DFT results

TiBaO3 (space group Amm2, No. 38), Cd_{Ti}, 1-in-8 replacement; r²SCAN (remark: doubtful: the moment doesn't fit the electron count, so bands are partly filled on this k-mesh); cell spin magnetic moment: 1.353 μ_B; largest atomic spin magnetic moment: 0.161 μ_B